{"compound": "Si dangling bond with three Si back-bonds in the near-interface region of Si(001) covered by HfSiO4", "system": "0.6 Å into the Si from interface 1, the upper (001) face of Si against HfSiO4, total charge 0, reaction: Si• + H2S → Si-SH + H", "method": "HISS", "remark": "one path at one site in one model; the released atom ends up bonded, not free; an end point may not be fully relaxed; not checked against measurements", "FS energy referenced to the separated reactants, neutral dangling bond and gas-phase H2S [eV]": 0.93}
{"compound": "trigonal V2N", "space_group": "P-31m", "system": "interstitial boron (B_{i}) diffusion, top of the 3D migration barrier, 6-fold V-coordinated B, host N off-lattice", "method": "r²SCAN", "smallest ħω of the three localized B modes in a rigid host lattice [meV]": 84, "ħω_2 of B in the frozen host (ω1 ≤ ω2 ≤ ω3) [meV]": 87, "highest vibrational mode energy ħω of B (host atoms fixed) [meV]": 93}
{"compound": "AlClI2 adsorbed on Al-terminated D023-ZrAl3(110)", "method": "rev-vdW-DF2", "remark": "some starts fell apart, so it may be short-lived", "minimum adsorbate–surface Al–Zr distance [Å]": 2.79, "shortest Al(adsorbate)–Al(surface) bond length [Å]": 2.84, "minimum adsorbate–surface Cl–Al distance [Å]": 2.37, "minimum adsorbate–surface I–Al distance [Å]": 2.88, "intramolecular Al–Cl bond length of the adsorbed species [Å]": 2.39, "maximum Al–I bond distance in the adsorbate [Å]": 2.75}
{"compound": "a-In–Ga–Zn–O with cation ratio In:Ga:Zn = 4:1:1", "system": "O atom (bonded to 2 In and 1 Ga; 2.75 Å from the defect) at an O vacancy holding one H (charge -1; as H on metal; the missing O was bonded to 4 In; nearest metals In at 1.6 Å, In at 2.0 Å, In at 2.3 Å, In at 2.7 Å and In at 3.8 Å)", "method": "r²SCAN", "remark": "such values missed their lab check; a learned potential made the glass; it may ionize in a larger cell; metals trap two of the electrons, and in HSE06 such forms are almost never as stable as charge +1", "¹⁷O C_Q [MHz]": 5.57, "electric-field-gradient (EFG) asymmetry η": 0.34}
{"compound": "cubic GaP", "system": "Sb_{Ga}, energetically preferred configuration in each charge state", "method": "DD-r²SCAN", "remark": "not checked against measurements", "principal value of the isotropic elastic dipole tensor, P, for q = +2 and EF = E_VBM (positive = expansive) [eV]": 7.7}
{"compound": "Zr-substituted InAs (F-43m, 3.12% Zr occupancy on the In site, 5.6×10²⁰ cm⁻³)", "system": "periodic array of neutral dopants, at the undoped r2SCAN+rVV10 lattice, site symmetry 222, no spin-orbit coupling", "method": "TASK on r²SCAN geometries", "remark": "the same calculation in HSE06 missed its lab check; another form is close in energy, and other methods may prefer it; dopant states pin the Fermi level, so the carrier count is an estimate", "theoretical dopant-induced band-gap change ΔEg between host-derived band edges [eV]": 0.189}
{"compound": "solution-phase reaction CH3C(O)OOH + SiH3(NH2) → CH3COOH + SiH2(OH)(NH2) (solvent: water)", "system": "non-ionized species at 1 mol·L⁻¹ in pure water, solvent not modeled explicitly", "method": "r²SCAN-D4/SMD//B3LYP-D4", "remark": "checked against only a few measurements", "Gibbs free energy of reaction at 25 °C [kJ/mol]": -429.5}
{"compound": "zinc-blende BP", "space_group": "F-43m", "system": "Mo on B's site, neutral, 1 unpaired electron", "method": "r²SCAN", "remark": "rough, as its electronic state depends on the k-points", "smallest eigenvalue of the on-site force-constant matrix of Mo [eV/Å²]": 25.1, "on-site force constant of Mo along the intermediate principal axis [eV/Å²]": 26.1, "on-site IFC of Mo (stiffest axis) [eV/Å²]": 26.3}
{"compound": "rutile GeO2", "system": "W_{Ge}, charge state +1, 1 unpaired electron, free-carrier scattering neglected, defect concentration 1 × 10²⁰ cm⁻³", "method": "PBEsol (partly with r²SCAN force constants) + T-matrix and Boltzmann transport", "remark": "the same calculation in r2SCAN missed its lab check on dopants that give free carriers; leaves out scattering by the defect's spin or reorientation", "mean inverse phonon lifetime at 1.5 THz from the defect mass difference alone [ns⁻¹]": 0.58, "mean inverse phonon lifetime at 2 THz from the defect mass difference alone [ns⁻¹]": 2.4, "mean inverse phonon lifetime at 3 THz from the defect mass difference alone [ns⁻¹]": 37, "mean inverse phonon lifetime at 4 THz from the defect mass difference alone [ns⁻¹]": 120, "mean inverse phonon lifetime at 6 THz from the defect mass difference alone [ns⁻¹]": 43, "mean inverse phonon lifetime at 8 THz from the defect mass difference alone [ns⁻¹]": 28}
{"compound": "Hf/C co-doped Al0.75Sc0.25N (4.17% Hf on metal sites, 4.17% C on anion sites) constrained to the flat-layered hexagonal geometry", "system": "unstressed, disorder represented by a single Al34Sc12Hf2C2N46 quasirandom cell", "method": "r²SCAN+rVV10", "remark": "not checked against measurements", "energy relative to the wurtzite-type (B4) structure [meV per formula unit]": 103.0}
{"compound": "a single Cr adatom at a close-packed step of Pt(100)", "method": "transition-state theory on r²SCAN+rVV10", "remark": "this method missed its lab check on barriers", "hopping rate per path along the step edge, at its foot, at 25 °C [s⁻¹]": 1100, "hopping rate per path along the step edge, at its foot, at 100 °C [s⁻¹]": 94000, "hopping rate per path along the step edge, at its foot, at 250 °C [s⁻¹]": 1.6e+07, "hopping rate per path along the step edge, at its foot, at 400 °C [s⁻¹]": 2.7e+08}
{"compound": "α-BeO", "system": "B_{Be}-B_{Be} associate, charge -1, C1 symmetry, atom: the defect's B with the longer distance to its nearest O, with 2 O and 1 B as neighbours", "method": "r²SCAN", "ωE (stiffest axis, all other atoms clamped) [cm-1]": 987, "middle principal Einstein frequency of the atom with the rest of the lattice held fixed [cm-1]": 740, "lowest principal Einstein frequency of the atom with the rest of the lattice held fixed [cm-1]": 547}
{"compound": "m-ZrO2", "system": "Y_{Zr}-H_{i} associate, charge 0, atom: Zr with 7 O at 2.09 to 2.20 Å and 1 H at 2.36 Å, 2.4 Å from the defect", "method": "HSE06 ΔSCF on r²SCAN geometries", "remark": "such values missed their lab check, which had only other elements", "Zr 3d BE shift vs. pristine crystal [eV]": 0.17}
{"compound": "hexagonal Co", "space_group": "P63/mmc", "system": "stretched along [0001] with all other stress components relaxed to a constant 2 GPa hydrostatic tension, stress and strain in excess of their hydrostatic values", "method": "r²SCAN", "true stress σ at a tensile strain of 1% [GPa]": 3.07, "true stress σ at a tensile strain of 2.5% [GPa]": 7.60, "true stress σ at a tensile strain of 5% [GPa]": 14.2, "true stress σ at a tensile strain of 7.5% [GPa]": 19.5, "true stress σ at a tensile strain of 10% [GPa]": 23.6}
{"compound": "reaction TiCpCl3(g) + 2 SiCl4(g) + 13 H2(g) → TiSi2(s) + 5 CH4(g) + 11 HCl(g)", "method": "RPBE//rev-vdW-DF2", "remark": "this method missed its lab check, putting depositions too far uphill", "ZPE-uncorrected reaction energy (electronic energies only) [eV]": 1.84, "free energy change of the reaction at 200 °C, 1 bar of each gas [eV]": 2.16, "free energy change of the reaction at 300 °C, 1 bar of each gas [eV]": 2.00, "free energy change of the reaction at 400 °C, 1 bar of each gas [eV]": 1.86}
{"compound": "H_i in a-In-Hf-Zn-O (In:Hf:Zn = 3:1:2)", "system": "mean of the values at the individual sites", "method": "HISS + transition-state theory with r²SCAN prefactors", "remark": "a learned potential made the glass; not checked against measurements", "base-10 logarithm of the transition-state-theory rate (per second) of the lowest-barrier proton migration step to another O, q = +1, 100 °C": 4.6, "base-10 logarithm of the transition-state-theory rate (per second) of the lowest-barrier proton migration step to another O, q = +1, 250 °C": 7.0}
{"compound": "adsorbed Bi3 cluster on the basal plane of monolayer 1T-PtSe2", "system": "prior to any reaction with the substrate", "method": "GGA-PBEsol", "remark": "the same calculation in r2SCAN+rVV10 missed its lab check", "E_upright/heaped − E_flat [eV]": 0.81}
{"compound": "the reactant complex of the gas-phase abstraction MoHCp(CO)3 + NH2 → MoCp(CO)3 + NH3", "system": "doublet", "method": "ωB97X-D3(BJ)", "molar entropy at 298 K and 1 bar referenced to the isolated reactants [J/(mol K)]": -103.9, "net Hirshfeld charge on the first reactant moiety [e]": -0.01, "net spin population on the first reactant fragment": 0.03}
{"compound": "reaction Hf(NH3)Cp2Cl2* → Hf(HCl)(NH2)Cp2Cl* on Hf/N-terminated HfN(100)", "method": "rev-vdW-DF2", "remark": "this method missed its lab check; the barrier may be far too high, as the path may not begin at the reactant's lowest pose; only an estimate, as no saddle converged", "forward activation barrier from the adsorbed reactant [eV]": 2.07}
{"compound": "amorphous HfO2 on amorphous InGaZnO4", "system": "Hf atom (bonded to 5 O at 2.05 to 2.12 Å; 2.1 Å from the defect's centre; 1.3 Å into the amorphous HfO2 from the interface) at an O vacancy (charge 0; 1.8 Å into the amorphous HfO2 from the interface) in a stack", "method": "HSE06 ΔSCF", "remark": "atoms' shifts narrowly missed their lab check; one small model of the interface; this charge may be bound only by the small cell; the frozen core made Hf's shifts 21% too large in test molecules", "Hf 4f CLS vs. the same atom with the defect absent [eV]": -0.72}
{"compound": "GaN(0001), with three Cl for every four top Ga atoms", "system": "one impact of a neutral 25 eV Xe atom, incident along the normal, on a line that passes 1.42 Å from Cl 1.8 Å above the top and 0.16 Å from Ga 0.1 Å below the top, slab at 0 K, depths below the host's highest atom, negative above it", "method": "r²SCAN molecular dynamics", "remark": "one trajectory, not a mean", "depth coordinate of the projectile at time 78.9 fs [Å]": -1.73, "depth coordinate of the projectile at time 87.4 fs [Å]": -1.49, "depth coordinate of the projectile at time 154.3 fs [Å]": -1.18, "depth coordinate of the projectile at time 275 fs [Å]": -2.71, "depth coordinate of the projectile at time 381.7 fs [Å]": -4.55, "depth coordinate of the projectile at time 440.6 fs [Å]": -5.78}
{"compound": "a-In–Ga–Zn–O with cation ratio In:Ga:Zn = 3:2:1", "system": "O atom (bonded to 3 In and 1 Zn; 3.53 Å from the defect) at an O vacancy holding one H (charge +1; as H on metal; the missing O was bonded to 1 Ga and 3 Zn; nearest metals Ga at 1.8 Å, Zn at 2.1 Å, Zn at 2.4 Å, Zn at 2.5 Å and In at 3.2 Å)", "method": "r²SCAN", "remark": "such values missed their lab check; a learned potential made the glass", "¹⁷O C_Q [MHz]": 1.89, "electric-field-gradient (EFG) asymmetry η": 0.71}
{"compound": "Mg substituting for Co at the coincidence interface of Si-terminated CoSi2(111) with β-Si3N4(0001)", "system": "interfacial solute density of one atom per 0.49 nm², 4:1 surface cells in coincidence at 0°, Si3N4 side strained by -1.2% and -1.2%", "method": "GGA-PBEsol", "remark": "not checked against measurements; an idealized interface, with no sites tried inside the Si3N4; depends on the coverage, as the cell is narrow; the solute relaxes over 1 Å off that site", "segregation energy from its most stable form, off the lattice sites beside an empty Co site, in bulk CoSi2 (negative if bound) (most stable site) [eV]": -2.18}
{"compound": "clean InAs(001)-β2(2×4)", "system": "reaction GaCl3(g) → GaCl2* + Cl* (dissociative adsorption) at the two atoms of one dimer (bare As and bare As), the dimer is a top one, 2.96 nm² cell", "method": "transition-state theory on r²SCAN+rVV10", "remark": "this method missed its lab check on barriers; a lower path may exist", "log10 of the rate in s⁻¹ per unoccupied site for gas-phase reactant at 1 Torr crossing the barrier at 550 °C": -0.4, "log10 of the rate in s⁻¹ per unoccupied site for gas-phase reactant at 1 Torr crossing the barrier at 700 °C": 0.0, "log10(k/s⁻¹) from the adsorbed state at 400 °C": -2.0, "log10(k/s⁻¹) from the adsorbed state at 550 °C": 0.8, "log10(k/s⁻¹) from the adsorbed state at 700 °C": 2.7}